{"compound": "reaction SiH2Cl2* → SiHCl2* + H* on Si-terminated NbSi2(10-12) precovered with 7.8 CH3O per nm²", "system": "cell cross-section 1.53 nm^2", "method": "harmonic transition-state theory on RPBE//rev-vdW-DF2", "remark": "the surface itself rearranges; an adsorbed state may be short-lived; it may split as it lands; the saddle has no imaginary mode on a rigid slab; the layer rearranges into a higher form than its reference, and a lower one may exist; the reactant is unbound in this method, so this means little", "log10 k_f(200 °C) in s⁻¹": -18.4, "log10 k_f(300 °C) in s⁻¹": -13.4, "log10 k_f(400 °C) in s⁻¹": -9.9}
{"compound": "Cl/Mo(100)", "system": "1.3 × 10¹⁴ Cl atoms/cm², lowest-energy position", "method": "r²SCAN+rVV10 on rescaled rev-vdW-DF2 geometries", "remark": "the same calculation in rev-vdW-DF2 missed its lab check on pure metals", "reaction energy of HCl(g) → Cl* + ½ H2(g), negative if exothermic [eV]": -2.46}
{"compound": "reaction Ru(Me-amd)2(CO)2* → Ru(Me-amd)(CO)2* + Me-amd* on Ru(0001) precovered with 10.1 H per nm²", "system": "1.59 nm² cell, Me-amd: N,N'-dimethylacetamidinate", "method": "optB88-vdW//rev-vdW-DF2", "remark": "the same calculation in rev-vdW-DF2 missed its lab check on clean surfaces' barriers; the search may have missed a lower arrangement of the layer", "reaction barrier measured from the adsorbed reactant [eV]": 0.34, "apparent activation barrier, referenced to the gas-phase reactant [eV]": -3.23}
{"compound": "V_Ge near the Al2O3/Ge(001) interface", "system": "4.7 Å inside the Ge from Ge/Al2O3 interface 1 (top (001) face of Ge), site with 4 bonds to Ge", "method": "TASK", "remark": "one site in one model; a metastable level in HSE06; not converged with the cell's size; the same calculation in HSE06 missed its lab check", "trap energy E_T − E_V for the 0/-1 transition, referenced to the Ge valence band [eV]": 0.06}